Simulation summary

Compound; Case; Theory; Remark; Weakest principal silicon-29 hyperfine coupling [MHz]; Middle principal silicon-29 HFC value by magnitude [MHz]; Largest-magnitude principal value of the ²⁹Si hyperfine tensor [MHz]
Si; interstitial Al, charge +2, spin 1/2, about Td symmetry, nucleus: Si with 4 Si at 2.36 to 2.43 Å and 1 Al at 2.77 Å, 2.77 Å from the atom with the most spin, mean of 6 alike; HSE; the isotropic part lacks core polarization; -22.7; -23.6; -26.2